First-principles data

Compound  Symmetry  Theory  Mean bond length at the Te site for 8-fold coordination [Å]
ordered Sc3Te0.5Se0.5  #38  DFT-r2SCAN  2.931